- polar Pca2₁ Hf0.5Zr0.5O2 containing Ca on 3.12% of cation sites together with compensating O-site vacancies on 1.56% of O sites, (111)-oriented film at +2% epitaxial strain, biaxial, one Zr16Hf15CaO63 special quasirandom structure, uniform switching through the Pbcm phase, oxygen ions passing through the cation planes: PBEsol (remark: the same calculation in r2SCAN+rVV10 missed its lab check; real films switch at far lower fields) intrinsic E_c from the steepest slope of the path (forward) 18.3 MV/cm, intrinsic coercive field from max. dE/dP along the path, backward switching 16.9 MV/cm
- melt-quenched amorphous InGaZnO4 (quench rate 270 K/ps), O atom (bonded to 2 Ga and 1 Zn; 3.89 Å from the defect) at an O vacancy holding two H (charge 0; as two H on metals; the missing O was bonded to 2 In, 1 Ga and 1 Zn; nearest metals Ga at 1.8 Å, In at 2.2 Å, In at 2.3 Å, Zn at 2.3 Å and In at 3.6 Å): r2SCAN (remark: not checked against measurements; a learned potential made the glass; with the core hole its sign may differ) O 1s XPS binding energy shift (initial-state approximation) referenced to the mean of all O sites in the defect-free film 0.15 eV, ΔE_B(O 1s, initial state) with respect to the same site in the defect-free cell -0.04 eV
- reaction Ru(dmbd)(CO)2* → Ru(dmbd)(CO)* + CO* on Ru(0001), dmbd: 2,3-dimethylbutadiene: rev-vdW-DF2 Ru-C bond length in the transition state (breaking bond) 3.05 Å, imaginary frequency of the transition state (magnitude, rigid slab) 36 cm-1, transition-state net Bader charge of the adsorbate -0.37 e, ZPVE correction to the forward barrier height -0.01 eV
- Au_5 cluster on the clean TiN(100) surface, most stable structure located, not reacted with the substrate: PBEsol (remark: the same calculation in r2SCAN+rVV10 missed its lab check; a larger cell may hold a lower, longer shape) energy gain per atom on clustering of isolated adatoms (positive if clustering is favourable) 0.34 eV, E_detach (one atom to an isolated adatom) 0.43 eV, E_form per atom (vs. bulk metal) 0.81 eV, average binding energy per atom of the supported cluster, free-atom reference (positive = bound) 2.92 eV, fragmentation energy into adsorbed clusters of 3 and 2 atoms 1.00 eV